| Formula | Case | Theory | Remark | Result |
|---|---|---|---|---|
| bare W(110) surface | reaction Mo(NMe2)4 → Mo(NMe2)3* + NMe2* (Mo(NMe2)4 = tetrakis(dimethylamido)molybdenum) at a full inhibitor layer of butanethiol (bound by BuSH → C4H9* + S* + ½ H2; 2.7 per nm²), less one molecule per cell,, cell footprint 1.48 nm², gas pressure set to 10 Pa | transition-state theory on r2SCAN+rVV10 | not checked against measurements; from a constrained structure, not a true saddle; the inhibitors move aside, over an unknown barrier; the top may be a constrained point on the way into the layer; with estimated vibrations | lg(r_net / s⁻¹) per site, competing pathways excluded, T = 150 °C -3.7; lg(r_net / s⁻¹) per site, competing pathways excluded, T = 250 °C -4.1; lg(r_net / s⁻¹) per site, competing pathways excluded, T = 350 °C -4.3 |
| hydroxylated monoclinic ZrO2(-111), with 4.5 bridging OH per nm² | reaction Ru(tmm)(CO)3 → Ru(tmm)(CO)2* + CO (Ru(tmm)(CO)3 = tricarbonyl(trimethylenemethane)ruthenium) at a full inhibitor layer of acetylacetone (enol) (bound by Hacac + OH* → C5H7O2* + H2O; 3.0 per nm²), less one molecule per cell,, 1.33 nm² cell, gas at 10 Pa | transition-state theory on ωB97M-V//r2SCAN+rVV10 | not checked against measurements; a spectator ligand has slipped on or left its metal; the reference layer relaxed to a lower form; with estimated vibrations | lg(r_net / s⁻¹) per site, competing pathways excluded, T = 150 °C -16.8; lg(r_net / s⁻¹) per site, competing pathways excluded, T = 250 °C -13.8; lg(r_net / s⁻¹) per site, competing pathways excluded, T = 350 °C -11.6 |
| bare Cu(111) | reaction [C2H4S]H* + RuO4 → [C2H4S]ORuO2(OH)* at a full inhibitor layer of ethanethiol (bound by EtSH → C2H5S* + ½ H2; 6.1 per nm²), 1.48 nm² cell, gas at 10 Pa | transition-state theory on r2SCAN+rVV10 | not checked against measurements; a product has no bond to the surface, and might desorb; each molecule is taken to wait as the bound ion; other bonds change too; the adsorbed precursor is ionized, so this holds only at about one per cell; with estimated vibrations | lg(r_net / s⁻¹) per site, competing pathways excluded, T = 150 °C -0.9; lg(r_net / s⁻¹) per site, competing pathways excluded, T = 250 °C -0.3; lg(r_net / s⁻¹) per site, competing pathways excluded, T = 350 °C -0.2 |
| amorphous HfO2 with 6.7 OH per nm² | reaction O-H* + HfCp(OMe)3 → O-Hf(C5H5)(OMe)2* + MeOH (HfCp(OMe)3 = (cyclopentadienyl)trimethoxohafnium) at a full inhibitor layer of bis(dimethylamino)dimethylsilane (bound by SiMe2(NMe2)2 + H* → SiC4H12N* + C2H7N; 1.7 per nm²), 1.19 nm² cell, gas at 10 Pa | transition-state theory on HSE06-D3(BJ)//r2SCAN+rVV10 | not checked against measurements; from a constrained structure, not a true saddle; includes a rearrangement of the surface; one patch of a glass that a learned potential made; the top may be a constrained point on the way into the layer; with estimated vibrations | lg(r_net / s⁻¹) per site, competing pathways excluded, T = 150 °C -6.6; lg(r_net / s⁻¹) per site, competing pathways excluded, T = 250 °C -6.8; lg(r_net / s⁻¹) per site, competing pathways excluded, T = 350 °C -6.9 |
| a-Si3N4 with 4.3 NH2/nm² and 4.3 NH/nm² | reaction WF6 → WF5* + F* at a full inhibitor layer of acetylacetone (enol) (bound by Hacac + NH2* → C5H7O2* + NH3; 3.4 per nm²), cell footprint 1.16 nm², gas pressure set to 10 Pa | transition-state theory on rev-vdW-DF2//r2SCAN+rVV10 | not checked against measurements; from a constrained structure, not a true saddle; its edge-sharing tetrahedra may be unusually reactive; its electronic state is in doubt; one patch of a glass that a learned potential made; the product can fall back, so it assumes a further step that takes 1 s; the slab has a lower form; with estimated vibrations | lg(r_net / s⁻¹) per site, competing pathways excluded, T = 250 °C -17.9; lg(r_net / s⁻¹) per site, competing pathways excluded, T = 400 °C -16.7; lg(r_net / s⁻¹) per site, competing pathways excluded, T = 550 °C -15.8 |
| OH-terminated amorphous Al2O3 (7.2 OH nm⁻²) | reaction Mo(MeCp)(CO)2(NO) → Mo(MeCp)(CO)(NO)* + CO (Mo(MeCp)(CO)2(NO) = dicarbonyl(methylcyclopentadienyl)(nitrosyl)molybdenum) at a full inhibitor layer of (dimethylamino)trimethylsilane (bound by SiMe3(NMe2) + H* → SiC3H9* + C2H7N; 2.7 per nm²), less one molecule per cell,, cell footprint 1.11 nm², gas pressure set to 10 Pa | transition-state theory on optB88-vdW//r2SCAN+rVV10 | not checked against measurements; from a constrained structure, not a true saddle; one patch of a glass that a learned potential made; the slab has a lower form; the true top may be higher; with estimated vibrations | lg(r_net / s⁻¹) per site, competing pathways excluded, T = 150 °C 0.1; lg(r_net / s⁻¹) per site, competing pathways excluded, T = 250 °C -0.5; lg(r_net / s⁻¹) per site, competing pathways excluded, T = 350 °C -0.8 |
| bare Ru(0001) surface | reaction RuO4 → RuO3* + O* at a full inhibitor layer of methanethiol (bound by MeSH → CH3S* + ½ H2; 6.3 per nm²), cell footprint 1.57 nm², gas pressure set to 10 Pa | transition-state theory on rev-vdW-DF2//r2SCAN+rVV10 | not checked against measurements; an unconfirmed saddle; other bonds change too; the adsorbed precursor is ionized, so this holds only at about one per cell; the inhibitors move aside, over an unknown barrier; with estimated vibrations | lg(r_net / s⁻¹) per site, competing pathways excluded, T = 150 °C 4.3; lg(r_net / s⁻¹) per site, competing pathways excluded, T = 250 °C 4.3; lg(r_net / s⁻¹) per site, competing pathways excluded, T = 350 °C 4.2 |
| methylated a-SiO2 representing SiOCH, with surface densities of 2.8 nm⁻² for Si-CH3 and 1.4 nm⁻² for OH | reaction O-H* + Ir(acac)3 → O-Ir(acac)2* + Hacac (Ir(acac)3 = tris(acetylacetonato)iridium) at a full inhibitor layer of (dimethylamino)trimethylsilane (bound by SiMe3(NMe2) + H* → SiC3H9* + C2H7N; 0.7 per nm²), cell footprint 1.45 nm², gas pressure set to 10 Pa | transition-state theory on optB88-vdW//r2SCAN+rVV10 | not checked against measurements; crowded by its periodic images; one patch of a glass that a learned potential made; the product can fall back, so it assumes a further step that takes 1 s; the slab may have a lower form; with estimated vibrations | lg(r_net / s⁻¹) per site, competing pathways excluded, T = 150 °C -22.2; lg(r_net / s⁻¹) per site, competing pathways excluded, T = 250 °C -19.8; lg(r_net / s⁻¹) per site, competing pathways excluded, T = 350 °C -16.6 |